## Cs4Fe3AuAl3H18 (#10)
r2SCAN+rVV10 results
formation energy: -0.21 eV/atom

## Zn2TeS (Cm)
r2SCAN meta-GGA results
formation energy: -0.72 eV/atom

## BaAs2O6 (#162)
HSE06 hybrid DFT results
formation energy: -1.81 eV/atom

## gamma-LiAlO2
r2SCAN meta-GGA results
formation energy: -2.96 eV/atom
measured: formation enthalpy = -1188.7 kJ/mol, or -3.0799 eV/atom (γ, 298.15 K, solution calorimetry)

## Na2Si2S5 (#63)
r2SCAN+rVV10 results
formation energy: -1.06 eV/atom

## NaCl-type LaP
HSE06 hybrid DFT results
formation energy: -1.79 eV/atom
measured: formation enthalpy = -72.2 kcal/mol (NaCl type)

## V2O5 (#75)
r2SCAN+rVV10 results
formation energy: -2.50 eV/atom
measured: V2O5 (Pmmn): formation enthalpy = -370.6 kcal/mol, or -2.296 eV/atom (298.15 K)

## TmCuTe2 (#10)
r2SCAN meta-GGA results
formation energy: -1.03 eV/atom

## AlCl3 (#70)
r2SCAN meta-GGA results
formation energy: -1.77 eV/atom
measured: AlCl3 (C2/m): formation enthalpy = -704.2 kJ/mol, or -1.825 eV/atom (298.15 K)

## ZrIBr (#160)
r2SCAN meta-GGA results
formation energy: -1.23 eV/atom

## Ca2BiScGe2O9 (#14)
r2SCAN meta-GGA results
formation energy: -2.52 eV/atom

## YOs2Ge2 (I4/mmm)
DFT (PBEsol) results
formation energy: -0.40 eV/atom